First-principles data

Task: estimate the PBEsol result for aluminum gallium phosphide (AlGa2P3) (I-4m2) (biaxially strained by +2% in the (001) plane).
Answer: lowest optical-branch frequency at the BZ center (negative for an imaginary mode) 99.07 cm-1, mean clamped-ion dielectric constant 9.988 and zero-frequency electronic refractive index (directional average) 3.160

Task: estimate the PET-OMat-S (machine-learned potential) result for lithium zirconium molybdenum oxide (Li2ZrMoO6) (R3).
Answer: lowest optical-branch frequency at the BZ center (negative for an imaginary mode) 145.3 cm-1

Q: What does r2SCAN give for the Hf-Ag compound HfAg (P4/nmm)?
A: The lowest optical-branch frequency at the BZ center (negative for an imaginary mode) is 119.1 cm-1.

Q: What does GFN1-xTB (tight binding) give for a two-dimensional structure of platinum selenide (PtSe2) (biaxially strained in plane by -1%)?
A: The lowest optical-branch frequency at the BZ center (negative for an imaginary mode) is 144.9 cm-1.